First-principles data

Q: What does r²SCAN-D4//ωB97X-D3(BJ) give for the unimolecular decomposition of HfOF(g) to HfF(g) and O(g) (remark: not checked against measurements)?
A: The bond dissociation energy at 0 K is 7.66 eV.

Task: estimate the HISS result for an interstitial O2 molecule in amorphous In-Ga-Zn oxide (In:Ga:Zn = 5:1:6) (at a site beside a void where it rests at charge 0 as a triplet O2 molecule, with O bonded to no metal, and O bonded to no metal) (remark: a learned potential made the glass; not checked against measurements, and a related check on crystals missed; one site in one model).
Answer: transition level below conduction band (0/-1) 1.32 eV

Q: What does harmonic transition-state theory on RPBE//rev-vdW-DF2 give for C5H5* → cyclo[CCHCHCHCH]* + H* on Ni/Si-terminated NiSi(111)?
A: The log10 of the forward rate constant in s⁻¹ (200 °C) is -4.1, the log10 of the forward rate constant in s⁻¹ (300 °C) is -1.0, the log10 of the forward rate constant in s⁻¹ (400 °C) is 1.1 and the log10 of the backward rate constant in s⁻¹ (300 °C, per site at unit coverages) is -1.5.

Task: estimate the transition-state theory on ωB97M(2)//PBE0-D3(BJ) result for the gas-phase reaction SiMe3(NC4H8) + NH3 → SiMe3(NH2) + pyrrolidine (NC4H8: pyrrolidino) (remark: not checked against measurements; the barrier from the reactants' complex may be much higher).
Answer: log10 of the rate per molecule in s⁻¹ under 100 Pa of the co-reactant (200 °C) -13.4, log10 of the rate per molecule in s⁻¹ under 100 Pa of the co-reactant (300 °C) -10.7 and log10 of the rate per molecule in s⁻¹ under 100 Pa of the co-reactant (400 °C) -8.8

Q: What does GGA-PBEsol give for monoclinic P21/c ZrO2 co-doped with La (6.25%) and V (6.25%) on the cation sublattice (0 GPa, Zr28La2V2O64 quasirandom supercell, single configuration) (remark: not checked against measurements)?
A: The shortest edge of the pseudocubic cell is 5.146 Å, the middle edge of the pseudocubic cell is 5.199 Å and the longest edge of the pseudocubic cell is 5.375 Å.

Q: What does r²SCAN give for Si (Fd-3m) (compressed along the [111] axis, cell otherwise free to relax)?
A: The lowest phonon frequency (over a small supercell's wavevectors without the translations, negative if imaginary, at 18% compressive strain) is 3.22 THz.

Task: estimate the PBE0-D3(BJ)//ωB97X-D3(BJ) result for the reactant-complex minimum on the gas-phase potential energy surface for the silylation AlH(CH3)2 + SiH2Cl2 → AlH(SiHCl2)(CH3) + CH4 (S = 0) (remark: not checked against measurements).
Answer: enthalpy at 298 K relative to the separated reactants -36.4 kJ/mol

Task: estimate the r²SCAN result for Sc3RuC4 (Immm) (relaxed using the r2SCAN functional, a the shortest axis and c the longest) (remark: the lattice has imaginary phonons at 295 K in one or more functionals).
Answer: ballistic conductance per area (across the (001) plane) 0.155 ×10¹⁵ S/m², ballistic conductance per area (across the (100) plane) 0.376 ×10¹⁵ S/m², ballistic conductance per area (across the (010) plane) 0.461 ×10¹⁵ S/m², ballistic conductance per area (across the (110) plane) 0.374 ×10¹⁵ S/m², ballistic conductance per area (across the (101) plane) 0.367 ×10¹⁵ S/m² and ballistic conductance per area (across the (011) plane) 0.440 ×10¹⁵ S/m²

Task: estimate the ωB97M-V//PBE0-D3(BJ) result for the gas-phase reaction GeCl3(NHMe) → GeCl3 + NHMe (remark: not checked against measurements).
Answer: bond dissociation enthalpy at 298 K 321.0 kJ/mol, Gibbs energy of reaction at 298 K and 1 bar 269 kJ/mol, Gibbs energy of reaction at 500 K and 1 bar 233 kJ/mol and Gibbs energy of reaction at 700 K and 1 bar 197 kJ/mol

Q: What does ωB97X-D3(BJ) give for gaseous Fe(CO)4(CNMe) (name: tetracarbonyl(methyl isocyanide)iron)?
A: The zero-point energy is 2.255 eV.

Task: estimate the RPBE//rev-vdW-DF2 result for COOH(ads) → CO(ads) + OH(ads) on mixed-terminated (Al/Ni) NiAl(110).
Answer: activation barrier from the adsorbed reactant 0.55 eV

Task: estimate the ωB97M-V/SMD//B3LYP-D4 with no outer waters result for the [Fe(C2H3N3)(H2O)5]2+ cation in aqueous media (octahedral, quintet, ligand bound by 1 ring N, protonated at ring N; ligand, in any protonation state: 1,2,4-triazole).
Answer: HOMO energy -8.906 eV, LUMO energy (may be a diffuse state) 0.379 eV, continuum solvation energy -863.2 kJ/mol and dipole moment (about the center of mass) 10.63 D

Task: estimate the ωB97M-V//ωB97X-D3(BJ) result for the gas-phase dissociation GaH2(NMe2)⁻ → GaH(NMe2)⁻ + H (remark: not checked against measurements; the ion is at best metastable).
Answer: dissociation energy at 0 K 2.08 eV

Q: What does HSE give for interstitial H near the SiO2/Si0.5Ge0.5(001) interface, with the Si0.5Ge0.5 strained to Si (z = 8.4 Å into Si0.5Ge0.5 from interface 1, at charge +1 1 Ge and 1 Si neighbours, at charge -1 1 Si neighbours) (remark: one site in one model; this method missed its lab check; includes rebonding)?
A: The mass-weighted displacement ΔQ between the charge states (+1/-1) is 6.5 amu^½ Å.

Task: estimate the r²SCAN+rVV10 result for a C atom (in C2F3O2; bonded to 2 O and C) of the adsorbed product of the step OH* + CF3COOH → O2CCF3* + H2O on hydroxylated alpha-phase Al2O3 (0001) with 15.3 × 10¹⁴ bridging OH groups per cm² (at a coverage of 0.73/nm²) (remark: the product may have lower forms).
Answer: shortest bond length C-O 1.22 Å, longest bond length C-O 1.29 Å, bond length C-C 1.57 Å and height above the adsorbate-free surface's top heavy atom 1.6 Å

Q: What does ωB97X-D3(BJ) give for gaseous Sn(OMe)2⁺ (doublet, rearranged, cation of: dimethoxotin)?
A: The zero-point energy is 2.218 eV.

Q: What does RPBE//rev-vdW-DF2 give for the reaction SiClI2* → SiI2* + Cl* on Si-terminated C49-TiSi2(021) (axes a < c < b) (remark: not checked against measurements; the surface itself rearranges; an adsorbate has partly split)?
A: The reaction energy (each species adsorbed separately) is -0.64 eV.

Task: estimate the r²SCAN+rVV10 result for Ge on Se's site in wurtzite CdSe (P63mc).
Answer: Bader charge of the Ge atom (defect charge +4) 0.79 e, Bader charge of the Ge atom (defect charge +2) 0.38 e and Bader charge of the Ge atom (defect charge 0) -0.31 e

Task: estimate the r²SCAN result for Zr at the Σ9 symmetric tilt boundary with GB plane (221) and tilt axis [1-10] in bcc Mo (solute on the Mo site 3.8 Å away from the interface plane, boundary area of 0.89 nm² per solute atom) (remark: this method missed its lab check).
Answer: segregation energy from a substitutional site in bulk Mo (negative if bound) -0.07 eV

Task: estimate the GGA-PBEsol result for a vacancy on B's site in cubic BAs (F-43m) (charge -3) (remark: from a small supercell, whose images affect the defect strongly; a lower structure may have been missed; this charge state may not be the stable one).
Answer: distance from the vacant site to As (the 4 nearest As) 1.94 Å

Q: What does HSE give for the N_Si defect in beta-Si3N4 (P6_3/m) (net spin moment: 1 μB for charge 0, 0 μB for charge -1, metastable defect configuration for charge -1)?
A: The transition level above valence band (0/-1) is 2.33 eV and the transition level below conduction band (0/-1) is 3.44 eV.

Q: What does PBE0-D3(BJ) give for the gas-phase reaction Ru(C6H6)(tmm) → Ru(tmm) + C6H6 (tmm: trimethylenemethane) (remark: not checked against measurements)?
A: The reaction enthalpy at 298 K is 283.6 kJ/mol and the reaction entropy at 298 K and 1 bar is 175 J/(mol K).

Task: estimate the RPBE-D3//r²SCAN+rVV10 result for HCl adsorbate on a fluorinated wz-ZnO(0001) slab with 5.6 bridging F per nm² (coverage 0.92 per nm², reacted: split into Cl (on Zn) and H (on O), 1 Cl-H bond opened) (remark: not checked against measurements; the slab has an unscreened polarization field).
Answer: reactive adsorption energy from the gas (negative if exothermic) -1.12 eV

Task: estimate the B2GP-PLYP-D3(BJ)//ωB97X-D3(BJ) result for gaseous WCl(NH2) (name: amidochlorotungsten) (remark: a ground state's spin is unsure).
Answer: electronic energy of the triplet relative to the quintet 0.21 eV

Task: estimate the ωB97M-V//ωB97X-D3(BJ) result for the electron-attachment-induced cleavage of vapor-phase SiFClBr into neutral SiClBr and the atomic fluorine anion (remark: not checked against measurements).
Answer: thermochemical threshold energy at 0 K 1.15 eV

Task: estimate the r²SCAN result for magnesium- and silicon-codoped wurtzite AlN, with 25% and 25% of cation sites occupied, respectively (zero stress, single Al24Mg12Si12N48 SQS, homogeneous polarization switching via the nonpolar h-BN-like phase) (remark: not checked against measurements).
Answer: switching barrier 278.8 meV per formula unit, energy of the reversed state relative to the start, with the dopants left in place 18.3 meV per formula unit and spontaneous polarization (half the charge switched along c) 133.1 μC/cm²

Task: estimate the GGA-PBEsol result for tetragonal (P42/nmc) HfO2 co-doped with 6.25 at.% Mg and 12.5 at.% Ta (cation basis) (0 GPa, Hf26Ta4Mg2O64 quasirandom supercell, single configuration) (remark: not checked against measurements; the tetragonal cell is distorted, and is tetragonal only on average).
Answer: mean optical permittivity 5.20

Q: What does LAK on r²SCAN geometries give for hexagonal ZnO (P63mc) with I substituting for 2.78% of the O atoms (1.2×10²¹ cm⁻³) (periodic dopants in the neutral charge state, lattice vectors of the r2SCAN-relaxed undoped host, spin-orbit effects omitted) (remark: the same calculation in HSE06 missed its lab check)?
A: The optical effective mass along c (undoped host with as many electrons in rigid bands) is 0.458 m_e and the optical effective mass perpendicular to c (undoped host with as many electrons in rigid bands) is 0.475 m_e.

Task: estimate the detailed balance with unit sticking on optB88-vdW//rev-vdW-DF2 result for AlCpI2 adsorbed on Al-terminated Al3Ta(110) (remark: the same calculation in rev-vdW-DF2 missed its lab check on binding energies).
Answer: log10 of the desorption rate constant in s⁻¹ (200 °C) -8.9, log10 of the desorption rate constant in s⁻¹ (300 °C) -4.2 and log10 of the desorption rate constant in s⁻¹ (400 °C) -1.0

Task: estimate the r²SCAN+rVV10 result for one NO molecule in hydrogenated a-SiCN containing 39 atom % H (Si36N22C28H54 supercell) (TS geometry at one supercell's bottleneck, centred 2.06 Å from the nearest atom of the empty host, with a closest N–H contact of 2.21 Å) (remark: the glass is a bond-switching model; the search can miss sites where the gas takes an electron or reacts; the barrier is only a lower bound for its path; the top is approximate, as no saddle converged).
Answer: Bader charge of the molecule -0.08 e, share of the free molecule's spin that stays on it 0.97, bond length in the molecule 1.170 Å, largest displacement of an atom of the glass 0.72 Å and strain energy of the glass 0.11 eV

Q: What does r²SCAN give for the Si_In defect in ZnInGaO4 (R3m)?
A: The distance from the Si atom to its nearest neighbour, O (charge +1) is 1.86 Å and the displacement of the Si atom from the lattice site (charge +1) is 0.02 Å.

Task: estimate the r²SCAN+rVV10 result for the etch step *RuF + *F → RuF2(g) (the Ru is an adatom, and takes F from the terrace) on Ru(0001) whose terrace holds 1.0 F atoms per nm² (1.01 nm² supercell) (remark: not checked against measurements; the open-shell product is less sure).
Answer: reaction energy (to the separated products) 4.26 eV and desorption energy of the gaseous product 3.90 eV